First-principles data

crystal, space group, system, measured, theory, remark, result
rhombohedral Sn2Pb3Se5, R-3m, "(11-20) facet, 6.4 Å film", -, DFT-r2SCAN, -, valence band maximum below the vacuum level 4.2 eV
monoclinic distrontium silicate, P2_1/m, "(100) facet, 10.4 Å film", -, DFT-HSE06, -, surface formation energy 0.7 J/m2
MnP-type SnPd, -, "(110) facet, 8.3 Å film", "bulk SnPd (B31, Pnma): band gap 0 eV (a metal, no gap)", DFT-PBEsol, -, theoretical band gap 0.0 eV
B20 iron monosilicide, -, "scandium incorporated on the iron sublattice (ScFe), 1 in 32", -, r2SCAN+rVV10, doubtful: it includes the strain energy of another functional's geometry, ΔE_sub 0.4 eV
wurtzite-derived Mg2SbN3, -, "(100) facet, 10.3 Å film", -, DFT-PBEsol, -, electron affinity χ 3.4 eV
orthorhombic Al3Ni4Fe, Cmmm, -, -, DFT-HSE06, not the ground state; doubtful: it includes the strain energy of another functional's geometry, ΔH_mix relative to Fe5Al3 (Cmmm) and Ni5Al3 (Cmmm) -98.26 meV atom⁻¹
Ni3Sn2In, Cmcm, -, -, TM, doubtful: it includes the strain energy of another functional's geometry, formation energy per atom -0.2 eV atom⁻¹
rhombohedral GaRhCaSr, R3m, "(11-20) facet, 4.3 Å film", -, DFT-r2SCAN, -, surface formation energy 0.7 J/m2